reaction Al(acac)I2* → Al(acac)I* + I* on Al-terminated NiAl(100), acac: acetylacetonate by optB88-vdW//rev-vdW-DF2 (remark: this method puts whole depositions too far uphill) -> energy of reaction with all species adsorbed separately -0.51 eV
amorphous SiOC (9 at.% C, no H, modeled as Si42C10O64), reaction Si-O + CH3OH → Si-OCH3 + H-O of one molecule with one Si-O bond, single typical site: bond length 1.66 Å, Si under attack with 3 O and 1 C neighbors, departing O with 2 Si neighbors and a bond angle of 129° by r²SCAN+rVV10 (remark: this method missed its lab check on reaction energies; the glass is a bond-switching model) -> reaction energy relative to the gas-phase molecule and the pristine glass (negative = exothermic) 0.62 eV
otherwise clean Ge(001)-2×1, strained by −3.0% in its plane, reaction BH2* → BH* + H* (decomposition of an adsorbed fragment; the group's H moves to a surface Ge atom that is two bonds from its site, and its B atom bonds to a surface Ge atom that is bonded to its site) at the two atoms of one dimer (Ge-BH2 and Ge-H), 2.41 nm² cell by rev-vdW-DF2//r²SCAN+rVV10 (remark: not checked against measurements; the surface rearranged as it relaxed) -> ΔE to the best-site product found -0.04 eV
the reaction MoF5* + SiH3* → MoF4* + SiH3F* on Mo/Si-terminated tetragonal MoSi2(110) by RPBE//rev-vdW-DF2 (remark: this method puts whole depositions too far uphill) -> energy of reaction with all species adsorbed separately -0.97 eV
Al(C2H5)I* → Al(C2H5)* + I* on Al/Cu-terminated η2-CuAl(001) (axes b < c < a) by rev-vdW-DF2 (remark: this method puts whole depositions too far uphill) -> energy of reaction with all species adsorbed separately -0.05 eV
Si(100)-(2×1) slab fully Cl-capped at the dimers, one Cl per dimer atom, etch step (*Ge)SiCl3 + *Si-Cl → *Ge-*Si + SiCl4(g), where the two that stay were already bonded before the step (SiCl4 leaving, with a neighbour's Cl; once the site has reacted with 2 Cl2; Ge in place of two of the site's Si neighbours), surface area of 1.18 nm² per cell by rev-vdW-DF2//r²SCAN+rVV10 (remark: not checked against measurements; includes the strain of a crowded layer; the atom is taken from another neighbour than the equation's) -> E_rxn to the separated products, best site found -1.57 eV
the reaction BHOC(CH3)(CHC(CH3)(O))* → BOC(CH3)(CHC(CH3)(O))* + H* on Ir(100) by rev-vdW-DF2 (remark: not checked against measurements) -> energy of reaction with all species adsorbed separately -1.00 eV
dissociation of adsorbed SiBrCl3 into adsorbed SiBrCl2 and Cl on Si/Ti-terminated C54 TiSi2(131) (a < b < c setting) by rev-vdW-DF2 (remark: not checked against measurements) -> energy of reaction with all species adsorbed separately -2.59 eV
AlF* + H* -> Al* + HF* on RuAl(110) (Al/Ru termination) by optB88-vdW//rev-vdW-DF2 (remark: this method puts whole depositions too far uphill) -> energy of reaction with all species adsorbed separately 2.33 eV
Cl-covered Si(001)-2×1, reaction BH3(g) + Cl* → BH2* + HCl(g) (exchange with a surface group; the two bonds swap partners) at a surface Ge atom next to Ge, 2.36 nm² cell by r²SCAN+rVV10 (remark: not checked against measurements) -> reaction energy after desorption of the gaseous product, relative to the separated reactants 0.42 eV
Br atom transfer from adsorbed MoOBr to the Si-terminated Mo5Si3(110) surface, leaving MoO* by r²SCAN+rVV10//rev-vdW-DF2 (remark: this method puts whole depositions too far uphill) -> energy of reaction with all species adsorbed separately 0.28 eV
a-Si4O5N2, reaction Si-N + H2 → Si-H + H-N of one molecule with one Si-N bond, for a single 1.8 Å bond selected for its low transition-state energy, attacked Si coordinated by 3 N and 1 O, leaving N by 3 Si at 88° and 129° to that bond by r²SCAN on r²SCAN+rVV10 geometries (remark: the same calculation in r2SCAN+rVV10 missed its lab check on reaction energies; a learned potential made the glass) -> reaction energy relative to the gas-phase molecule and the pristine glass (negative = exothermic) 0.01 eV
chlorine-terminated rutile TiO2 (110) facet with 2.6 bridging and 2.6 singly coordinated Cl per nm², etch step *TiCl2 + *O + HF(g) + HF(g) → *TiCl2-F + *O-H + HF(g), where F is shared with Ti (HF splitting its H-F bond over TiCl2 and O, with a second HF as the proton's relay), reactant geometry around one Ti of the site: r(Ti-O) = 1.83, 1.84, 1.96, 2.01 Å, r(Ti-Cl) = 2.47, 2.50 Å, in-plane cell area 1.15 nm² by ωB97M-V//r²SCAN+rVV10 (remark: not checked against measurements; includes the strain of a crowded layer; other bonds change too; sensitive to the slab's thickness; the product isn't quite the equation's) -> ΔEr from isolated reactants to desorbed products -0.57 eV, reaction energy from the separated reactants to the adsorbed products, before desorption -1.55 eV, product desorption energy 0.98 eV
reaction Ti(N(CH3)2)* + H* → Ti* + HN(CH3)2* on Si/Ti-terminated Ti5Si3(0001) by optB88-vdW//rev-vdW-DF2 (remark: this method puts whole depositions too far uphill; the program warned about an electronic state) -> energy of reaction with all species adsorbed separately 1.52 eV
CHCCHCCHO* + O* → CHCCHCCO* + OH* step on the (100) surface of Rh by rev-vdW-DF2 (remark: not checked against measurements) -> energy of reaction with all species adsorbed separately -0.02 eV
hydrogenated amorphous silicon carbide (a-SiC:H, 42 at.% H, Si40C44H60 cell), reaction Si-CH3 + HBr → Si-Br + CH4 of one molecule with one Si-CH3 bond, at one 1.89 Å bond picked as typical, with the attacked Si bonded to 3 C and 1 Si, and the leaving C to 3 H and 1 Si at angles of 107°, 107° and 119° to the bond by r²SCAN+rVV10 (remark: this method missed its lab check on reaction energies; the glass is a bond-switching model) -> energy of reaction (referenced to the free gas and pristine glass, with the byproduct desorbed to the gas phase, negative when favorable) -1.22 eV
reaction Al(N(CH3)2)Cl* → Al(N(CH3)2)* + Cl* on Al/Cu-terminated θ-CuAl2(101) by r²SCAN+rVV10//rev-vdW-DF2 (remark: this method puts whole depositions too far uphill) -> energy of reaction with all species adsorbed separately 0.12 eV
a-Na2Si2O5, reaction Na-O + HF → Na-F + H-O of one molecule with one Na-O bond, at one 2.39 Å bond picked as typical, with the attacked Na bonded to 4 O, and the leaving O to 1 Si and 5 Na at angles of 80°, 81°, 105°, 117° and 155° to the bond by rev-vdW-DF2 on r²SCAN+rVV10 geometries (remark: the same calculation in r2SCAN+rVV10 missed its lab check on reaction energies; a learned potential made the glass; other bonds change too; the search is unsure in glasses with a metal; the molecule falls apart with no barrier) -> reaction energy relative to the gas-phase molecule and the pristine glass (negative = exothermic) -0.88 eV
reaction Pt(CH3)3(Cp)* + H* → Pt(CH3)3* + CpH* on Pt(111) by RPBE//rev-vdW-DF2 (remark: this method puts whole depositions too far uphill) -> energy of reaction with all species adsorbed separately -1.77 eV
the reaction SiH3CH3* → CH3* + SiH3* on Co/Si-terminated CoSi(100) precovered with 0.6 iPr-dad per nm², 1.56 nm² cell, iPr-dad: 1,4-diisopropyl-1,4-diazabutadiene by rev-vdW-DF2 (remark: not checked against measurements; an adsorbed state may be short-lived; it may split as it lands) -> energy of reaction with all species adsorbed separately -0.23 eV
the reaction MoCp(NO)* → Mo(NO)* + (Cp)* on Mo(111) by rev-vdW-DF2 (remark: this method puts whole depositions too far uphill) -> energy of reaction with all species adsorbed separately -0.02 eV
surface step Ir(CH2CHCH2)* → Ir* + CH2CHCH2* on the Si-terminated (011) facet of IrSi (axis convention b < a < c) at 15.3 Si/nm² precoverage, in-plane cell area 1.57 nm² by optB88-vdW//rev-vdW-DF2 (remark: this method puts whole depositions too far uphill; the surface itself rearranges; an adsorbed state may be short-lived; the layer is metastable) -> energy of reaction with all species adsorbed separately 0.20 eV
α-cristobalite SiO2(101) with 4.9 single silanols per nm², reaction O-Co(C5H5)* + MeOH → O-Co(OMe)* + CpH (co-reactant's ligand exchange; following O-H* + CoCp2 → O-Co(C5H5)* + CpH; the grafted Co is bonded to one O and one OH of the surface), 1.63 nm² cell by rev-vdW-DF2//r²SCAN+rVV10 (remark: not checked against measurements; the reference surface isn't in its lowest form; the reference surface relaxed to a lower form) -> reaction energy after desorption of the gaseous product, relative to the separated reactants 0.44 eV, reaction energy from separated reactants to adsorbed products, before desorption -0.54 eV, desorption energy of the gaseous product 0.98 eV
unpassivated clean InAs(110) surface, reaction Te (adatom) + As (top layer) → Te (top layer) + As (adatom) (an adatom's exchange into the top layer), A = 1.57 nm² per surface cell by HSE06-D3(BJ)//r²SCAN+rVV10 (remark: not checked against measurements) -> reaction energy (negative = exothermic) 0.16 eV
LiF(100), ligand transfer F* + SnCl2 → Cl* + SnFCl, which hands Cl to a top Li atom (originally bonded to 5 F), surface area of 1.18 nm² per cell by RPBE//r²SCAN+rVV10 (remark: not checked against measurements; the product has a lower form) -> ΔEr from isolated reactants to desorbed products 1.75 eV
fluorinated m-ZrO2(-111), F areal density 18.0 × 10¹⁴ cm⁻², ligand transfer F* + TiCl4 → Cl* + TiFCl3, which hands Cl to a top Zr atom (originally bonded to 5 F and 3 O; already with 1 Cl in place of as many F), surface area of 1.33 nm² per cell by ωB97M-V//r²SCAN+rVV10 (remark: not checked against measurements; the ligand ends on another atom; the starting surface has a lower form; the surface is metastable, as it has a lower form) -> E(separated products) − E(most strongly bound state found) 1.22 eV
a-GeSe, reaction Ge-Se + HF → Ge-F + H-Se of one molecule with one Ge-Se bond, avg. over 3 typical bond sites by PBE0-D3(BJ) on r²SCAN+rVV10 geometries (remark: the same calculation in r2SCAN+rVV10 missed its lab check on reaction energies; a learned potential made the glass; many such bonds gave no path; at some sites the attacked bond doesn't fully break) -> reaction energy relative to the gas-phase molecule and the pristine glass (negative = exothermic) 0.76 eV
AlH(CH3)2* → AlH(CH3)* + CH3* on PF3-precovered (2.9 nm⁻²) Al/Ir-terminated IrAl(110), in-plane cell area 1.02 nm² by RPBE//rev-vdW-DF2 (remark: this method puts whole depositions too far uphill; a bond is so stretched that an adsorbate may be little more than its pieces) -> energy of reaction with all species adsorbed separately -0.44 eV
the reaction Co(CH3NC(CH3)NCH2)(Me-amd)* → Co(Me-amd)* + CH3NC(CH3)NCH2* on Co/Si-terminated CoSi2(110), Me-amd: N,N'-dimethylacetamidinate by rev-vdW-DF2 (remark: this method puts whole depositions too far uphill) -> energy of reaction with all species adsorbed separately -2.37 eV
amorphous SiO_x network with stoichiometry x = 1.5 (represented by Si44O66), reaction Si-O + NH3 → Si-NH2 + H-O of one molecule with one Si-O bond, for a single 1.63 Å bond selected for its low transition-state energy, attacked Si coordinated by 3 O and 1 Si, leaving O by 2 Si, Si–O–Si angle 157° by PBE0-D3(BJ) on r²SCAN+rVV10 geometries (remark: the same calculation in r2SCAN+rVV10 missed its lab check on reaction energies; the glass is a bond-switching model) -> reaction energy relative to the gas-phase molecule and the pristine glass (negative = exothermic) 0.59 eV
a-CaMgSi2O6, reaction Ca-O + H2 → Ca-H + H-O of one molecule with one Ca-O bond, at one 2.45 Å bond picked for a low product, with the attacked Ca bonded to 5 O, and the leaving O to 1 Si, 1 Mg and 1 Ca at angles of 98° and 137° to the bond by PBE0-D3(BJ) on r²SCAN+rVV10 geometries (remark: the same calculation in r2SCAN+rVV10 missed its lab check on reaction energies; a learned potential made the glass; other bonds change too; the search is unsure in glasses with a metal) -> reaction energy relative to the gas-phase molecule and the pristine glass (negative = exothermic) 0.67 eV
bare β-Si3N4(0001), etch step F2(g) → 2 F (each on 1 Si) (F2 breaking its F-F bond), 1.50 nm² cell by rev-vdW-DF2//r²SCAN+rVV10 (remark: not checked against measurements; the surface is metastable, as it has a lower form) -> reaction energy from separated reactants to product -8.38 eV